Simulation summary

* Pt7Cu4 (space group P1): r2SCAN calculated energy gap including spin-orbit interaction 0.00 eV
* Ag4AuZn2 (space group Pbam): r2SCAN calculated energy gap including spin-orbit interaction 0.00 eV
* Fe4Ni7Ir (space group P-1): r2SCAN calculated energy gap including spin-orbit interaction 0.00 eV
* Ba3Au2P4 (space group C2/m): HSE06 calculated energy gap including spin-orbit interaction 0.00 eV
* YAg2Te3 (space group C2/m): HSE06 calculated energy gap including spin-orbit interaction 0.00 eV
* MgAuGa5 (space group P4/mmm): r2SCAN calculated energy gap including spin-orbit interaction 0.00 eV
* Tl3PaPu2S6 (space group C2/m): r2SCAN+rVV10 calculated energy gap including spin-orbit interaction 0.00 eV
* In2TeCl (space group Pmmn): HSE06 calculated energy gap including spin-orbit interaction 0.00 eV
* Ba2Sr5Sb3O2 (space group I4/mmm): r2SCAN+rVV10 calculated energy gap including spin-orbit interaction 0.00 eV
* HfSbSe4 (space group C2/m): r2SCAN+rVV10 calculated energy gap including spin-orbit interaction 0.00 eV
* Ta3V3B4 (space group Amm2): r2SCAN calculated energy gap including spin-orbit interaction 0.00 eV
* YbNi3Ga2 (space group P6/mmm): r2SCAN calculated energy gap including spin-orbit interaction 0.00 eV
* Sr3Cu2TaO9 (space group P-3m1): r2SCAN calculated energy gap including spin-orbit interaction 0.00 eV
* CuAgSb (space group I4/mmm): r2SCAN calculated energy gap including spin-orbit interaction 0.00 eV
* Sc4FePt (space group C2/c): r2SCAN calculated energy gap including spin-orbit interaction 0.00 eV
* Ta2NbRh (space group P42/mmc): r2SCAN calculated energy gap including spin-orbit interaction 0.00 eV
* Hf3GaC (space group Cmcm): r2SCAN calculated energy gap including spin-orbit interaction 0.00 eV
* CoPdTe4 (space group P2/m): r2SCAN+rVV10 calculated energy gap including spin-orbit interaction 0.00 eV
* Rb3Pu3VS8 (space group R-3m): r2SCAN+rVV10 calculated energy gap including spin-orbit interaction 0.00 eV
* Mg2Pt3Ga (space group R-3m): r2SCAN calculated energy gap including spin-orbit interaction 0.00 eV
* HfZrCSb (space group P63mc): r2SCAN calculated energy gap including spin-orbit interaction 0.00 eV
* Sr2RhPt (space group Amm2): r2SCAN calculated energy gap including spin-orbit interaction 0.00 eV
* YAg2SnS4 (space group I-4m2): r2SCAN calculated energy gap including spin-orbit interaction 0.00 eV
* SrSbS3 (space group Pnma): r2SCAN calculated energy gap including spin-orbit interaction 0.00 eV
* MnAuSe2 (space group Ibam): r2SCAN+rVV10 calculated energy gap including spin-orbit interaction 0.00 eV
* Ta3V3Sn2 (space group R32): r2SCAN calculated energy gap including spin-orbit interaction 0.00 eV
* Ac5Mo2O12 (space group C2/m): r2SCAN+U calculated energy gap including spin-orbit interaction 0.00 eV
* Co2PtTe6 (space group P-31m): r2SCAN+rVV10 calculated energy gap including spin-orbit interaction 0.00 eV
* Sr2RhPd3Sb4 (space group P-4m2): r2SCAN calculated energy gap including spin-orbit interaction 0.00 eV
* Sr8AsP3Br4 (space group R-3m): HSE06 calculated energy gap including spin-orbit interaction 2.10 eV
* La2MgSnC (space group P4/mmm): HSE06 calculated energy gap including spin-orbit interaction 0.00 eV
* CrRhPt (space group C2/m): r2SCAN calculated energy gap including spin-orbit interaction 0.00 eV